Simulation summary

When a C atom (bonded to 3 H and C) of intact adsorbed BuPO3H2 on non-crystalline SiO2 carrying 4.1 fluorine atoms per nm² of surface (adsorbed at an areal density of 0.69/nm²) is calculated with r2SCAN+rVV10 (remark: one small patch, and a learned potential made the glass; the surface is metastable, as it has a lower form), the C–H bond length is 1.09 Å, the d(C–C) is 1.52 Å and the height along the surface normal, measured from the adsorbate-free slab's topmost heavy atom is 0.8 Å.
We ran r2SCAN+rVV10 on a C atom (bonded to H, 2 C and Mo, and to W of the surface; C-C 1.43 Å, C-Mo 2.26 Å, C-surface W 2.45 Å) of intact adsorbed Mo(C6H6)2 on uncovered (110) face of tungsten (adsorbed at an areal density of 0.88/nm²) (remark: partly dissociated, with a bond stretched by over 18%) and found that its C–H bond length is 1.14 Å and its height along the surface normal, measured from the adsorbate-free slab's topmost heavy atom is 2.5 Å.
When a C atom (bonded to H and 2 C, and to Ge of the surface) of intact adsorbed Pt(MeCp)Me3 on bare Ge(100), with buckled dimers (p(2×2)) (coverage 0.78 per nm²) is calculated with r2SCAN+rVV10 (remark: partly dissociated, with a bond stretched by over 18%; at best metastable, as a reacted form is lower), the C–H bond length is 1.09 Å, the d(C–C) is 1.48 Å, the distance from adsorbate C to the bonded surface Ge atom is 2.07 Å and the height along the surface normal, measured from the adsorbate-free slab's topmost heavy atom is 1.4 Å.
When a C atom (bonded to 2 H, N and C; one of 8 alike) of intact adsorbed Hf(NEt2)4 on uncovered (0001) face of ruthenium (adsorbed at an areal density of 0.63/nm²) is calculated with r2SCAN+rVV10, the C–H bond length is 1.10 Å, the C–N bond length is 1.49 Å, the d(C–C) is 1.52 Å and the height along the surface normal, measured from the adsorbate-free slab's topmost heavy atom is 2.9 Å.